Computed values

corundum-type In2O3 (space group R-3c), (0001) surface, 9.7 Å film by HSE06@PBE -> E_vac − E_VBM 7.71 eV; vs experimental value: In2O3 (Ia-3): ionisation energy = 8.15 eV
dicopper sulfate (Cu2SO4) (space group Fddd), 2D form, 3 layers by vdW-DF2 -> E_vac − E_VBM 5.74 eV
wurtzite gallium mononitride(10-10) (space group P63mc), 8.3 Å film by GGA-PBE -> E_vac − E_VBM 5.81 eV; vs experimental value: GaN (P63mc): ionisation energy = 7.5 eV (p-type; sum of electron affinity and band gap)
PbSnSe2 (space group R-3m), (11-20) surface, 4.3 Å film by HSE03 -> E_vac − E_VBM 5.00 eV
Sc3AlN4(010) (space group C2/m), 4.7 Å film by HSEsol -> E_vac − E_VBM 4.03 eV
bismuth antimonide (BiSb) (space group R3m), (11-20)-oriented surface, 6.7 Å film by GGA-PBE -> E_vac − E_VBM 4.45 eV
CdSn3O4 (space group Amm2), sheet, 2 layers by r2SCAN meta-GGA (remark: doubtful) -> E_vac − E_VBM 5.21 eV
α-quartz SiO2 (space group P3221), (0001) surface, 12.7 Å film by GGA-PBEsol -> E_vac − E_VBM 8.37 eV; vs experimental value: SiO2 (amorphous): ionisation energy = 9.4 eV
Zr4S4TeSe3, 2D form by GGA-PBEsol -> E_vac − E_VBM 5.43 eV
GeSiO4(001) (space group P21), 14.3 Å film by optB88-vdW -> E_vac − E_VBM 8.27 eV
indium(II) telluride (InTe) (space group P63/mmc), 2D form, 2 layers by HSE06 hybrid DFT -> E_vac − E_VBM 5.39 eV
In2SSe2 (space group Cm), 2D form, 2 layers by HSE06@PBE (remark: doubtful) -> E_vac − E_VBM 6.73 eV
wurtzite boron monophosphide(10-10), 8.3 Å film by PBE+D3(BJ) -> E_vac − E_VBM 5.12 eV
CdZnTe2 (space group I-42d), (110) surface, 8.9 Å film by GGA-PBE -> E_vac − E_VBM 5.33 eV
InGaNSb (space group R3m), (11-20) surface, 3.9 Å film by r2SCAN meta-GGA -> E_vac − E_VBM 5.27 eV
CdHgZn3S5(11-20) (space group R3m), 3.9 Å film by GGA-PBE -> E_vac − E_VBM 6.04 eV
In2AsSb(100) (space group Pmn21), 6.8 Å film by GGA-PBE -> E_vac − E_VBM 4.76 eV
ReAg2Cl6 (space group R-3), 2D form, 2 layers by rev-vdW-DF2 -> E_vac − E_VBM 6.34 eV
In5GaSe3Te2S, 2D form by HSE06@PBE (remark: doubtful) -> E_vac − E_VBM 6.05 eV
Ga4TeSe3 (space group P2/m), sheet, 1 layer by r²SCAN+D3(BJ) (remark: doubtful) -> E_vac − E_VBM 5.67 eV
GaAlPSb(11-20) (space group R3m), 8.2 Å film by GGA-PBEsol -> E_vac − E_VBM 5.03 eV
2H-carborundum(10-10) (space group P63mc), 16.1 Å film, hydrogen-capped by r2SCAN meta-GGA -> E_vac − E_VBM 5.11 eV
tetragonal tungstia(100) (space group P4/ncc), 13.4 Å film by HSE06 hybrid DFT -> E_vac − E_VBM 9.71 eV
In3Sb3Se2STe6, 2D form by GGA-PBEsol (remark: doubtful) -> E_vac − E_VBM 5.55 eV
SiGe(001) (space group C2/m), 20.1 Å film, hydrogen-capped by GGA-PBE -> E_vac − E_VBM 4.59 eV
2H-tungsten(IV) telluride, 2D form, 1 layer by r2SCAN meta-GGA -> E_vac − E_VBM 4.80 eV
bismuth oxysulphide (Bi2O2S) (space group I4/mmm), (100)-oriented surface, 3.8 Å film by GGA-PBE -> E_vac − E_VBM 4.95 eV
Pb5Se3Te2 (space group C2/m), (100) surface, 6.5 Å film by revPBE -> E_vac − E_VBM 4.22 eV
MgZrN2(11-20) (space group R-3m), 4.8 Å film by HSE06 hybrid DFT -> E_vac − E_VBM 3.91 eV
B6C3SeS2, 2D form by HSE06 hybrid DFT (remark: doubtful) -> E_vac − E_VBM 5.28 eV
SnGeTe2(110) (space group P4/mmm), 6.1 Å film by r2SCAN meta-GGA -> E_vac − E_VBM 3.92 eV
mercury(II) selenide (HgSe), thin (110)-oriented layer, about 9 Å thick, with S for the outermost Se by DFT-LDA -> E_vac − E_VBM 5.64 eV